First-principles data

Q: What does HISS give for interstitial H atom in the vicinity of the a-ZrO2/a-Al2O3 interface (z = 1.4 Å into a-Al2O3 (z = 0 at interface 2), nearest bonded atoms 1 O at q = +1 and 1 Zr at q = -1, ε_F = ε_VBM of a-ZrO2, μ set by molecular H2) (remark: one site in one model; not checked against measurements)?
A: The E_form(q = -1) is 5.21 eV.

Q: What does ωB97M-V/SMD//B3LYP-D4 with 12 explicit outer waters give for [Ta(H2PO4)2(OH)3(H2O)] = [Ta(HPO4)(H2PO4)(OH)3]⁻ + H2O + H⁺ in water (ligand, in any protonation state: phosphate) (remark: this method missed its lab check; the method's mean absolute error on like measurements is 1.6 log units)?
A: The acid dissociation constant (pKa) at 25 °C is 0.9 and the standard Gibbs free energy of reaction at 25 °C is 5.2 kJ/mol.

Q: What does TASK give for interstitial H near the interface of amorphous La2O3 on amorphous SiO2 (1.6 Å into the amorphous La2O3 from interface 2, bonded to 1 La + 1 O at charge +1, bonded to 4 La at charge -1) (remark: one site in one model; a metastable level in HSE06; the H stays a proton, with its electrons on the stack's own atoms; the same calculation in HSE06 missed its lab check)?
A: The (+1/0) charge transition level above the VBM of amorphous La2O3 is 3.90 eV.

Task: estimate the r2SCAN meta-GGA result for a Zn-for-Y substitution (Zn_{Y}) in C-type Y2O3 (Y site with O coordination number 6 and average bond distance 2.28 Å, supercell moment 1 μB for charge -2, 0 μB for charge -3) (remark: it has rearranged away from the named sites; one charge is never the lowest (negative U); such barriers missed their lab check, and real ones can be far lower).
Answer: classical electron capture barrier at charge -2 from the configuration coordinate diagram 0.23 eV and Marcus activation energy for electron capture by the defect in charge state -2 0.20 eV

Q: What does r2SCAN on HSE06 geometries give for a N self-interstitial neighboring a Sc-for-Al substitution (N_{i}–Sc_{Al}) in wurtzite AlN (#186) (charge 0, spin 1/2, about Cs symmetry, nucleus: Al with 4 N at 1.87 to 1.90 Å, 4.49 Å from the atom with the most spin, mean of 2 alike)?
A: The quadrupole coupling constant C_Q(²⁷Al) is 2.08 MHz and the atomic spin population (Voronoi partitioning) is 0.006 electrons.

Q: What does rev-vdW-DF2 give for SiH2I2* dissociation to SiH2I* and I* on the Co/Si-terminated CoSi(100) surface at a preadsorbed Co coverage of 20.5 nm⁻² (simulation cell of 1.17 nm² in the surface plane) (remark: this method missed its lab check on clean surfaces' barriers; it binds differently on the clean surface; further bonds break past the saddle)?
A: The E_TS(covered) − E_TS(clean), both relative to the gas phase is 1.00 eV.

Q: What does HSE06-D3(BJ)//r2SCAN+rVV10 give for the reaction Al* + F* + Si(CH3)3(OCH3)(g) → Al(OCH3)* + SiF(CH3)3(g) at a top Al atom (originally bonded to 3 F and 3 O) on F-terminated α-Al2O3(0001) (10.2 F/nm²) (after surface restructuring, in a cell of 1.37 nm²) (remark: not checked against measurements; the surface has many rebuilt forms, and lower ones may exist)?
A: The reaction energy of the ligand's uptake is -1.09 eV.

Task: estimate the r2SCAN with semicore states result for an O atom (bonded to 4 In at 2.09 to 2.36 Å) in amorphous In-Ga-Zn-O (In:Ga:Zn = 3:2:1) (defect-free, melt-quenched sample 5) (remark: such values missed their lab check; a learned potential made the glass).
Answer: ¹⁷O QCC (C_Q) 1.31 MHz

Q: What does HSE06 on r2SCAN geometries give for an H atom (of a hydroxyl; nearest O at 0.967 and 2.51 Å; its O has Ga at 1.90 Å (which has 4 O), Ga at 1.95 Å (5 O)) at interstitial H (charge +1; as a hydroxyl; nearest metals Ga at 2.4 Å, Ga at 2.5 Å, Zn at 2.9 Å, In at 3.1 Å and Ga at 3.2 Å) in amorphous In-Ga-Zn-O (In:Ga:Zn = 1:2:1) (remark: such values missed their lab check, which had only other elements; a learned potential made the glass)?
A: The ²H quadrupole coupling C_Q (eQV_zz/h) is 0.296 MHz and the EFG asymmetry parameter η is 0.07.

Q: What does r2SCAN+rVV10//rev-vdW-DF2 give for atomic I adsorbed on Ru/Si-terminated CsCl-type RuSi(110) precovered with 7.2 Cl per nm² (simulation cell of 0.97 nm² in the surface plane) (remark: the same calculation in rev-vdW-DF2 missed its lab check on clean surfaces; the layer rearranges into a higher form than its reference, and a lower one may exist)?
A: The E_ads (negative if bound) is -2.25 eV and the weakening of adsorption relative to the clean surface (positive if weaker) is 0.53 eV.

Task: estimate the r2SCAN meta-GGA result for a Cl-for-S substitution neighboring a C-for-S substitution (Cl_{S}–C_{S}) in 2H-MoS2 (2H phase, at the experimental lattice parameters, q = +1).
Answer: Mo Bader charge (mean of 3 atoms, 1.8 Å from defect centre) 1.33 e, S Bader charge (mean of 5 atoms, 3.4 Å from defect centre) -0.63 e and S Bader charge (mean of 6 atoms, 3.7 Å from defect centre) -0.61 e

Task: estimate the r2SCAN meta-GGA result for an O atom (bonded to 1 Ga and 2 Zn; to 1 Ga and 3 Zn without the defect; 3.14 Å from the defect) at an O vacancy (charge 0; the missing O was bonded to 1 Ga and 3 Zn; nearest metals Zn at 1.4 Å, Zn at 1.8 Å, Zn at 2.1 Å, Ga at 2.2 Å and Ga at 3.5 Å) in a-GaZnO (Ga:Zn = 1:1) (remark: not checked against measurements; a learned potential made the glass; with the core hole its sign may differ).
Answer: O 1s binding energy shift in the initial-state approximation, relative to the O mean in the pristine film -0.21 eV and defect-induced initial-state shift in the O 1s binding energy of the same atom -0.44 eV